ωB97M-V/SMD//B3LYP-D4 run on the first intermediate in the aqueous cleavage of the Ge-O bond of GeF3-OSi(OH)3 (a cluster model of a silicate of Ge) by H3PO4, 3 further explicit waters, etchant at 1 mol/L, associative path; at this point: adduct finished: Ge–O(leaving group) Wiberg bond index = 0.77, IAO charge on the central Ge atom = 1.93 e, leaving O atom charge (IAO) = -0.97 e
ωB97M-V/SMD//B3LYP-D4 run on third saddle point in the aqueous-phase reaction of F⁻ with the Ge-O bond of Ge(OGeH₃)₂(OH)-OGeH₃ (GeO₂ cluster model), 3 further explicit waters, etchant at 1 mol/L, associative path; at this point: Ge-O breaks finished: Ge–O(leaving group) Wiberg bond index = 0.18, IAO charge on the central Ge atom = 1.70 e, leaving O atom charge (IAO) = -0.81 e
ωB97M-V/SMD//B3LYP-D4 run on transition state 2 along the aqueous HF pathway cleaving Ge-O in GeF₃-OSi(OH)₃, a cluster representing a silicate of Ge, 3 further explicit waters, etchant at 1 mol/L, associative path; at this point: Ge-F forms and H transfer finished: Ge–O(leaving group) Wiberg bond index = 0.71, IAO charge on the central Ge atom = 1.90 e, leaving O atom charge (IAO) = -0.98 e, WBI(Ge–F, forming) = 0.04
ωB97M-V/SMD//B3LYP-D4 run on the intermediate in the aqueous cleavage of the Ge-O bond of Ge(GeH3)(OH)2-OGeH3 (a cluster model of germanium's native oxide) by water, 3 further explicit waters, in pure water, associative path; at this point: adduct finished: Ge–O(leaving group) Wiberg bond index = 0.21, IAO charge on the central Ge atom = 1.32 e, leaving O atom charge (IAO) = -0.83 e
ωB97M-V/SMD//B3LYP-D4 run on second transition state in the aqueous cleavage of the Ge-O bond of GeH2(GeH3)-OH (a cluster model of germanium) by water, 3 further explicit waters, in pure water, associative path; at this point: Ge-O breaks and 2 H transfers finished: Ge–O(leaving group) Wiberg bond index = 0.28, IAO charge on the central Ge atom = 0.65 e, leaving O atom charge (IAO) = -0.73 e
ωB97M-V/SMD//B3LYP-D4 run on second intermediate in the aqueous cleavage of the Ge-O bond of Ge(OH)F2-OSiH3 (a cluster model of SiGe's oxide) by acid hydrolysis with H3O⁺, 3 further explicit waters, etchant at 1 mol/L, associative path; at this point: adduct finished: Ge–O(leaving group) Wiberg bond index = 0.73, IAO charge on the central Ge atom = 1.83 e, leaving O atom charge (IAO) = -0.98 e